Calculated properties

1. NiRu7 (space group Fm-3m): WC (remark: doubtful: it includes the strain energy of another functional's geometry) ΔE_f 0.2 eV atom⁻¹
2. YScGe2O7 (space group C2): revTPSS (remark: doubtful: it includes the strain energy of another functional's geometry) ΔE_f -2.6 eV atom⁻¹
3. LaCdPS (space group R-3m): WC (remark: doubtful: it includes the strain energy of another functional's geometry) ΔE_f -1.2 eV atom⁻¹
4. TeO2Cl2 (space group Fdd2): r2SCAN+D3(BJ) ΔE_f -0.5 eV atom⁻¹
5. VNbWRu3 (space group P4mm): TM ΔE_f -0.1 eV atom⁻¹
6. TaRu3 (space group Pm-3m): PET-OMat-S (machine-learned potential) ΔE_f -0.2 eV atom⁻¹
7. IrCo5Ni4 (space group P3m1): r2SCAN (remark: doubtful: it includes the strain energy of another functional's geometry) ΔE_f 0.0 eV atom⁻¹
8. Tl2HgSnS4 (space group C2): MACE-MPA-0 (machine-learned potential) ΔE_f -0.3 eV atom⁻¹